Computed values

| compound | space group | system | theory | remark | me* [m₀] | lab value |
|---|---|---|---|---|---|---|
| zinc-blende MgTe | - | - | MGGAC | - | 0.39 | - |
| O1-NiO2 | P-3m1 | +1.12% shear strain between [11-20] and [1-100] | HSE06+D3 | doubtful | 0.85 | - |
| LaAuO3 | Ama2 | - | DFT (PBEsol) | doubtful | 2.75 | - |
| monoclinic C16H6F4N2O2 | P21/c, no. 14 | at 2 GPa | r2SCAN+D3(BJ) | doubtful: two programs disagree under rVV10 | 3.89 | - |
| orthorhombic C4H10N2O4 | P212121, no. 19 | -1% biaxial strain in the (001) plane | EV93 | - | 3.40 | - |
| tetragonal AgK5O2Se | P4/mmm, no. 123 | on the lattice of K5AgO2Po | AM05 | - | 0.49 | - |
| wurtzite ZnTe | P63mc | -2.4% biaxial strain in the (10-10) plane, other dimensions held | DFT (r2SCAN) | - | 0.20 | unstrained ZnTe (cubic (Td), F-43m): electron mass = 0.12 m_e (single crystal) |
| cubic Br6FeK2Na | Fm-3m, no. 225 | - | DFT (r2SCAN) | not the ground state; doubtful | 2.76 | - |
| monoclinic S5TeW2Zr | Cm, no. 8 | - | r2SCAN+D3(BJ) | doubtful | 1.98 | - |
| orthorhombic Na2PtS2 | Immm, no. 71 | - | DFT (PBEsol) | doubtful | 0.39 | - |
| monoclinic HfO8Ti2Zr | Cm, no. 8 | -1.6% biaxial strain in the (001) plane | DFT (PBEsol) | - | 0.92 | - |
| alpha-tetrathiafulvalene (C6H4S4) | P21/c | at 1.5 GPa | rVV10 | doubtful | 1.31 | - |